* ordered Cd₀.₂₅Zn₀.₇₅O [P3m1, No. 156], at 300 K: r²SCAN lattice thermal conductivity (a) 16 W/(m K), lattice thermal conductivity (b) 16 W/(m K), lattice thermal conductivity (c) 7.3 W/(m K)
* MgVO₃ [Cmcm, No. 63], at 600 K: r2SCAN+U lattice thermal conductivity (a) 5.9 W/(m K), lattice thermal conductivity (b) 4.4 W/(m K), lattice thermal conductivity (c) 6.3 W/(m K)
* PdP₂O₇ [P2₁/c, No. 14], at 600 K: r²SCAN lattice thermal conductivity 3.3 W/(m K), isotopically pure lattice thermal conductivity 3.3 W/(m K), lattice thermal conductivity in 100 nm grains 2.6 W/(m K), lattice thermal diffusivity 1.1 mm²/s, isochoric heat capacity 2.93 MJ/(m³ K), heat capacity weighted anharmonic linewidth percent of frequency 3.1
* Sr₃SbN [P6₃/mmc, No. 194], at 300 K: r2SCAN+rVV10 lattice thermal conductivity (a) 1.4 W/(m K), lattice thermal conductivity (b) 1.4 W/(m K), lattice thermal conductivity (c) 5.6 W/(m K)
* CuAl₃Se₅ [P1, No. 1], at 600 K: r²SCAN lattice thermal conductivity (a) 2.5 W/(m K), lattice thermal conductivity (b) 2.8 W/(m K), lattice thermal conductivity (c) 2.4 W/(m K)
* half-Heusler ScNiSb, at 600 K: r²SCAN lattice thermal conductivity 6.8 W/(m K), isotopically pure lattice thermal conductivity 6.9 W/(m K), lattice thermal conductivity in 100 nm grains 5.0 W/(m K), lattice thermal diffusivity 3.1 mm²/s, isochoric heat capacity 2.18 MJ/(m³ K), heat capacity weighted anharmonic linewidth percent of frequency 1.1
* CuMg₅O₆ [C2/m, No. 12], at 600 K: r²SCAN lattice thermal conductivity 6.7 W/(m K), isotopically pure lattice thermal conductivity 6.7 W/(m K), lattice thermal conductivity in 100 nm grains 5.0 W/(m K), lattice thermal diffusivity 1.6 mm²/s, isochoric heat capacity 4.11 MJ/(m³ K), heat capacity weighted anharmonic linewidth percent of frequency 3.5
* Ba₄GaTaO₈ [Cmmm, No. 65], at 300 K: r²SCAN lattice thermal conductivity (a) 4.8 W/(m K), lattice thermal conductivity (b) 3.6 W/(m K), lattice thermal conductivity (c) 4.6 W/(m K)
* Ba2BeP2 [Ibam], at 300 K: r2SCAN+rVV10 lattice thermal conductivity (a) 2.9 W/(m K), lattice thermal conductivity (b) 2.3 W/(m K), lattice thermal conductivity (c) 4.3 W/(m K)
* Y₂MnSe₄ [Fd3̄m, No. 227], at 600 K: r2SCAN+rVV10 lattice thermal conductivity 2.2 W/(m K), isotopically pure lattice thermal conductivity 2.2 W/(m K), lattice thermal conductivity in 100 nm grains 1.5 W/(m K), lattice thermal diffusivity 1.5 mm²/s, isochoric heat capacity 1.50 MJ/(m³ K), heat capacity weighted anharmonic linewidth percent of frequency 3.1
* BaCoTeO₆ [C2, No. 5], at 300 K: r2SCAN+U lattice thermal conductivity 6.0 W/(m K), isotopically pure lattice thermal conductivity 6.1 W/(m K), lattice thermal conductivity in 100 nm grains 4.3 W/(m K), lattice thermal diffusivity 2.8 mm²/s, isochoric heat capacity 2.14 MJ/(m³ K), heat capacity weighted anharmonic linewidth percent of frequency 1.6
* Zr₂FePtBi₂ [I4̄2d, No. 122], at 600 K: r²SCAN lattice thermal conductivity (a) 3.5 W/(m K), lattice thermal conductivity (b) 3.5 W/(m K), lattice thermal conductivity (c) 3.2 W/(m K)